DFT results

Formula & Symmetry & System & Theory & Remark & Result \\
\hline
Ru(0001), with a quarter layer of O in hcp hollows (2×2) & - & Br atom (bonded to 3 Ru of the surface; one of 2 alike) of reacted SiBr4 (split into Br2Si (on O and Ru) and 2 × Br (on Ru)), coverage 0.99 per nm² & r²SCAN on r²SCAN+rVV10 geometries & other products may be lower & Br Bader charge (ground state) -0.27 e; q$_{Bader}$(Br) with the core hole (hole charge included) 0.09 e; Bader electron gain ΔN of the adsorbate in response to core ionization (overestimates the transferred charge) 0.71; initial-state ΔBE(Br 3d5/2) range across like atoms (max − min) 0.14 eV \\
wurtzite gallium mononitride & P6$_{3}$mc, hexagonal & point defect Er$_\text{Ga}$, charge state q = 0 & HSE06 & from a small supercell, whose images affect the defect strongly & separation between the erbium atom and each of its 3 nearest nitrogen atoms 2.14 Å; Er–N bond-stretching force constant (3 nearest N neighbours) 12.4 eV/Å²; 4th shortest Er–N interatomic distance 2.17 Å; Er–N stretching force constant for the 4th nearest N atom 10.5 eV/Å² \\
hexagonal BaZrSe3 & P63/mmc & r2SCAN structure & LAK & without dispersion, so weakly bound layers or chains may lie too far apart; its Fermi surface is small, so slight doping could change this greatly; it has a gap, or nearly one, in some functional, so may be no metal & a-axis ρ₀λ figure of merit in the constant-mean-free-path approximation 2570 ×10⁻¹⁶ Ω m²; ρλ along the c axis at constant λ 5280 ×10⁻¹⁶ Ω m²; resistivity-mean free path product ρλ in the constant-λ approximation (from the orientationally averaged conductivity) 3110 ×10⁻¹⁶ Ω m² \\
the gas-phase reaction Al(CH3CH(CH3)O)Cl2 → Al(CH3CHO)Cl2 + CH3 & - & - & RPBE//PBE0-D3(BJ) & not checked against measurements & reaction enthalpy at 298 K 307.6 kJ/mol \\
borophosphosilicate glass with three B and two P to 14 Si (modelled as Si28B6P4O75) & - & reaction Si-O + H2O → Si-OH + H-O of one molecule with one Si-O bond, at one 1.65 Å bond picked for a low product, with the attacked Si bonded to 4 O, and the leaving O to 1 P and 1 Si at an angle of 137° to the bond & rev-vdW-DF2 on r²SCAN+rVV10 geometries & the same calculation in r2SCAN+rVV10 missed its lab check on reaction energies; the glass is a bond-switching model & reaction energy ΔE referenced to the isolated molecule and the bare glass, negative if favorable -0.47 eV \\
bulk La2O3 & P-3m1 & etch reaction 1/2 La2O3(s) + 3 Hacac(g) → La(acac)3(g) + 1.5 H2O(g) & HSE06-D3(BJ)//r²SCAN+rVV10 & only r2SCAN+rVV10 has a lab check's verdict & ΔE$_{overall}$ per atom removed -0.16 eV \\
low-density amorphous InGaZnO$_{4}$ (5.24 g/cm³) & - & O atom (bonded to 3 In; 3.42 Å from the defect) at an O vacancy (charge 0; the missing O was bonded to 2 In and 1 Ga; nearest metals In at 1.7 Å, In at 1.8 Å, Ga at 2.2 Å, Ga at 2.9 Å and In at 3.4 Å) & r2SCAN & such values missed their lab check; a learned potential made the glass & ¹⁷O C_Q 5.68 MHz; η$_{Q}$ 0.74 \\
amorphous phase of In-Ga-Zn-O with 1:1:4 cation stoichiometry & - & O atom (bonded to 1 Ga and 3 Zn; 3.33 Å from the defect) at an O vacancy holding one H (charge -1; as H on metal; the missing O was bonded to 4 Zn; nearest metals Zn at 1.5 Å, Zn at 1.7 Å, In at 2.1 Å, Zn at 2.7 Å and Zn at 3.3 Å) & r2SCAN & such values missed their lab check; a learned potential made the glass; it may ionize in a larger cell; metals trap two of the electrons, and in HSE06 such forms are almost never as stable as charge +1 & ¹⁷O C_Q 2.85 MHz; η$_{Q}$ 0.52 \\